{"formula": "hexagonal Ba3BiNa3Sb2", "sg": "P-62m, No. 189", "case": "at 3 GPa", "xc": "HSE06", "volume [Å³/atom]": 32.7}
{"formula": "orthorhombic hafnium disulfide", "sg": "Pca21, No. 29", "xc": "TPSS", "formation energy [eV per atom]": -1.49}
{"formula": "orthorhombic Al4As3Ga4P5", "sg": "Pmm2, No. 25", "xc": "r2SCAN+rVV10", "remark": "doubtful: it includes the strain energy of another functional's geometry", "formation energy [eV per atom]": -0.57}
{"formula": "LaAg2Si2", "sg": "I4/mmm", "xc": "PBEsol+D3", "remark": "doubtful: it includes the strain energy of another functional's geometry", "formation energy [eV per atom]": -0.56}